Ba2TiSe3S in Immm; HSE06 with spin–orbit coupling; intrinsic Seebeck coefficient along the a axis at 300 K -546 μV/K; intrinsic Seebeck coefficient along the a axis at 600 K -275 μV/K; intrinsic Seebeck coefficient along the a axis at 900 K -190 μV/K; intrinsic b-axis thermopower at 300 K -417 μV/K; intrinsic b-axis thermopower at 600 K -203 μV/K; intrinsic b-axis thermopower at 900 K -140 μV/K
BaZnOTe in P63mc; r2SCAN+rVV10; calculated Eg^dir 2.54 eV; calculated band gap with SOC 2.30 eV
wurtzite AlSb in P63mc; r2SCAN+rVV10; F_vib(50 K) 36 meV atom⁻¹; F_vib(100 K) 32 meV atom⁻¹; F_vib(200 K) 13 meV atom⁻¹; F_vib(298 K) -15 meV atom⁻¹; F_vib(600 K) -145 meV atom⁻¹; F_vib(1000 K) -376 meV atom⁻¹
TmPdSn in P-62m; r2SCAN; median phonon energy weighted by contribution to the resistivity at 77 K 9.5 meV
AgPtF5 in C2/c; r2SCAN; frequency of the strongest IR mode 560 cm-1; IIR of the strongest band 325 km/mol; IR intensity summed over all modes 1162 km/mol; highest polar longitudinal optical phonon frequency 601 cm-1
Sr2CrVO6 in Fm-3m; r2SCAN+U; avg. on-site spring constant k of Sr 108 N/m; avg. on-site spring constant k of Cr 334 N/m; avg. on-site spring constant k of V 374 N/m; avg. on-site spring constant k of O 191 N/m
Cu4TiTe4 in I-42m, hole transport; HSE06 with spin–orbit coupling; thermoelectric power at 300 K and a carrier density of 1e+18 cm⁻³ 488 μV/K; thermoelectric power at 300 K and a carrier density of 1e+19 cm⁻³ 294 μV/K; thermoelectric power at 300 K and a carrier density of 1e+20 cm⁻³ 132 μV/K; thermoelectric power at 300 K and a carrier density of 1e+21 cm⁻³ 76 μV/K
InSe3 in P1; HSE06; high-frequency relative permittivity 7.36; refractive index n 2.71; double refraction 0.379; optical reflectivity at photon energies below Eg 0.213; electronic polarisability 18.8 Å³ per formula unit